HSE06 hybrid DFT predicts that CuGa(SO₄)₂ [C2/m] has a ΔH_f of -1.4 eV atom⁻¹. r2SCAN, against HSE06's band edges predicts that an As atom occupying a S lattice site in magnesium sulfide [F4̄3m] has a donor energy level below the bottom of the conduction band of 3.34 eV, an acceptor ionization energy of 2.28 eV, a deepest defect energy level (above the VBM or below the CBM, whichever is closer) of 2.25 eV, a defect emission peak energy of 1.70 eV and a classical carrier capture barrier ΔE_b of 1.26 eV. r2SCAN+rVV10 gives GeSiS₃ [P2₁/c] a formation energy of a surface S vacancy of 2.06 eV. r2SCAN meta-GGA gives CaCu4P2 [P42/mnm] an incompressibility of 115 GPa. r2SCAN meta-GGA gives the (01-12) surface of Fe2Co3Si [P-3m1] a surface energy per unit area of 2.4 J m⁻². r2SCAN meta-GGA gives Zr₃Bi intermetallic [I4̄] a volume of 24 A^3/atom. r2SCAN meta-GGA predicts that the (331) surface of Heusler Rh2MnGe [Fm-3m] has a surface energy per unit area of 1.7 J m⁻². r2SCAN meta-GGA predicts that Mg₂PdCd₂ intermetallic [I4/mmm] has a modulus of rigidity of 23 GPa and an elastic modulus of 62 GPa. TDDFT on the F centre (PBE0, in an embedded cluster) gives Mg₄Al₆O₁₂S [I4̄3m] a TDDFT ⟨E_abs⟩ of the F center of 3.29 eV, a TD-DFT energy of the lowest component of the F-centre absorption band of 3.289 eV and a F-band splitting from TDDFT of 0.00 eV. r2SCAN meta-GGA predicts that the (01-13) surface of Zr2C [P-3m1] has a work function φ of 3.3 eV. r2SCAN meta-GGA gives scheelite-type lead tungstate (face: (0 0 1)) a {001} Wulff area fraction of 15 %. r2SCAN+rVV10 predicts that Bi₃AuSe₂ (bismuth gold selenide) [Cmmm] has a volume of 27 A^3/atom.